EuMoH<sub>5</sub> [P2<sub>1</sub>/m]; DFT-r2SCAN; volume: 9.8 Å³/atom